Calculated properties

compound  space group  theory  bulk modulus B [GPa]
Au2Pd3Tb  Cmmm  r2SCAN  144
CaLaCrMoO$_{6}$  #7  r2SCAN+U  186
CdGa$_{2}$SnO$_{6}$  #146  r2SCAN  179
Hg8Cd7MoTe8Se8  P1  r2SCAN+rVV10  43